Computed values

* SrAl2H2, (11-20) film, about 14 Å thick, with Cl for the outermost H: DFT (r2SCAN) WF 4.3 eV
* hexagonal Mg$_{3}$RhPt$_{2}$In$_{3}$ (10$\bar{1}$0) surface (space group No. 189), 13.3 Å thick layer: DFT-PBEsol WF 4.1 eV
* orthorhombic LaNiAu$_{2}$ (001) surface (space group No. 63), 7.5 Å thick layer: r2SCAN+rVV10 WF 4.3 eV
* bcc iron (110) surface, 9.9 Å thick layer: DFT-PBEsol WF 5.0 eV; vs experiment: work function = 5.05 eV (bcc, single crystal, (110) face)
* orthorhombic scandium monosilicide (001) surface (space group No. 62), 5.3 Å thick layer: hybrid DFT (HSE06) WF 3.7 eV
* ScSbSe, (110)-oriented film, approximately 11 Å thick, indexed in the ordered unit cell, with Y on the outermost Sc sites: hybrid DFT (HSE06) WF 3.3 eV
* cubic TiMnIrSn (110) surface (space group No. 216), 8.7 Å thick layer: DFT (r2SCAN) (remark: doubtful) WF 4.3 eV
* trigonal PtSbSe (11$\bar{2}$0) surface (space group No. 156), 3.9 Å thick layer: DFT-PBEsol WF 4.9 eV
* tetragonal YTi$_{2}$Co$_{3}$ (110) surface (space group No. 123), 10.5 Å thick layer: optB86b-vdW WF 3.8 eV
* WAs2 (space group Cmc21), (010) surface, 11.7 Å film: hybrid DFT (HSE06) WF 4.9 eV
* tetragonal Ta$_{2}$MoMn (110) surface (space group No. 123), 6.6 Å thick layer: HSEsol WF 4.8 eV
* tetragonal SrMgHfPt$_{2}$ (100) surface (space group No. 119), 8.7 Å thick layer: DFT (LDA) WF 3.6 eV